Simulation summary

* P63/mmc InGaO3(0001) on P63/mmc K3Sb(0001): r2SCAN+rVV10 work of separation 1.47 J/m², shortest distance across 2.39 Å, interface dipole 1.58 eV
* LaSb5O12(10-11)/SrZn2P2(0001): r2SCAN+rVV10 work of separation 0.74 J/m², shortest distance across 1.72 Å, interface dipole 0.43 eV
* TaSe2/1L PtS2 junction: r2SCAN+rVV10 with HSE06 band edges (remark: this method failed a lab check: a barrier's change between two contacts, against spectra) electron barrier 1.287 eV, hole barrier 1.363 eV
* α-W(110)/OsP2(001): r2SCAN+rVV10 (remark: this method failed a lab check: work of separation) work of separation 4.74 J/m²
* Zr2Ni on CdTe(001): r2SCAN with HSE06 band edges (remark: this method failed its lab check) electron barrier 0.26 eV, hole barrier 0.98 eV
* IrSn electrode on a-ZrO2: DFT (r2SCAN) (remark: a learned potential made the glass; this method failed a lab check: effective work function on HfO₂) effective work function 4.330 eV
* hexagonal La(0001)/cubic ZrO2(111): r2SCAN+rVV10 shortest distance across 2.75 Å, interface dipole -0.08 eV
* LiCl(100) with an orthorhombic BaTiO3(100) overlayer: r2SCAN+rVV10 with HSE06 band edges valence offset (film less substrate) -0.36 eV, conduction offset (film less substrate) -4.74 eV
* In0.375Ga0.625As–In0.5Al0.375Ga0.125As heterointerface on InP(001): HSE06 + SOC electron barrier from the first layer into the second 0.347 eV, hole barrier from the first layer into the second 0.245 eV, calculated first layer's gap 0.602 eV, calculated second layer's gap 1.194 eV
* BaZr0.25Sn0.75O3–SrSnO3 heterointerface on BaZr0.25Sn0.75O3(001): a dielectric-dependent hybrid + SOC hole barrier from the first layer into the second 0.090 eV, calculated first layer's gap 4.646 eV, calculated second layer's gap 3.852 eV
* interface between Ir and ZnTe(001): r2SCAN with HSE06 band edges (remark: this method failed a lab check: a barrier's change between two contacts on one III–V crystal; this method failed a lab check: a barrier's change between two nitrides or other such compounds on Si or Ge) electron barrier 1.52 eV, hole barrier 0.44 eV
* RhSi on AlAs(110): DFT (r2SCAN) interface energy 1.23 J/m²